Sr2BiI [R-3m] by PET-OMAD-S (machine-learned potential) → VRH shear modulus G 12.48 GPa, polycrystalline Young's modulus (Hill) 31.27 GPa, C11 43.13 GPa, C12 14.89 GPa, C13 13.26 GPa, C33 26.36 GPa
tetragonal RhIn2 [I4/mcm] by r2SCAN meta-GGA (remark: doubtful: the cell's symmetry or starting geometry may have kept it from a lower structure) → a-axis lattice constant 6.413 Å, c-axis lattice parameter 5.905 Å, ρ 9.096 g/cm3, ⟨dNN⟩ 2.753 Å, mean interatomic distance between indium and its 4 nearest neighbouring atoms 2.753 Å
triclinic In5SnSb3Te [P1], uniaxially strained by -2.4% along [010] by PET-OMat-S (machine-learned potential) → strain energy Es 2.709 meV/atom, stress along the uniaxial loading direction (positive for tension) -0.997 GPa
La4Pd3O8 [I4/mmm], +1.6% biaxial strain in the (001) plane, other dimensions held by PBEsol+DMFT → largest persistent d-electron local moment in the paramagnet 0.249 Bohr magnetons, largest instantaneous d-shell magnetic moment 0.944 Bohr magnetons, quasiparticle mass enhancement 1.900